tetragonal O4 Ti1 W1(110) slab in #109, slab thickness = 7.1 Å by r2SCAN meta-GGA (remark: doubtful) -> vacuum work function 4.62 eV
cubic S2 Th1(110) slab in #225, slab thickness = 11.7 Å by PBEsol+SOC -> γ_surf 0.77 J m⁻²
rhombohedral At2 Cd1 in #166, freestanding sheet, 2 monolayers by HSE06+D3 -> VBM depth below vacuum 6.34 eV
rhombohedral Li1 Nb1 O2 in #160, Mo substituting for Nb (Mo_Nb), 1 in every 13 substituted by HSE06 hybrid DFT (remark: doubtful: it includes the strain energy of another functional's geometry) -> energy of substitution 3.40 eV
monoclinic Cu2 Ga2 La1 Mg1 in #12, neutral La vacancy (V_La), supercell size: 24 atoms, reference: pure elements by PET-MAD-S 1.6 (machine-learned potential) -> energy of formation 3.58 eV
cubic NpPd3, neutral Pd self-interstitial (Pd_i), supercell of 32 atoms by DFT (PBEsol) -> max. displacement of host atoms 0.499 Å
cubic O6 Os1 Sr2 Ti1 in #225, F substituting for O (F_O), 1 in every 18 substituted by SevenNet-l3i5 (machine-learned potential) -> energy of substitution -0.51 eV
Zr5C4N in C2/m, neutral Zr vacancy (site 3 of 3), 30-atom cell, from the pure elements by HSE06 hybrid DFT (remark: doubtful: it includes the strain energy of another functional's geometry) -> energy of formation 9.87 eV